According to DFT-r2SCAN, Ru substituting for Co (next to 12 Co) in FeCo3 [P4/mmm] (1 in 24) has a ΔE_sub of 0.66 eV. According to DFT-PBEsol, a Sn_{Sc} center in B1 ScN (substituted fraction x = 1/16) has a ΔE_sub of 4.82 eV. According to DFT-PBEsol, a C_{N} center in a sheet of BN (substituted fraction x = 1/16) has a ΔE_sub of 4.61 eV. At the MACE-MPA-0 (machine-learned potential) level, a Te_{As} center (next to 6 Ca and 3 Hg) in Ca3Hg3As2P [P3, trigonal] (substituted fraction x = 1/6) shows a ΔE_sub of -0.46 eV.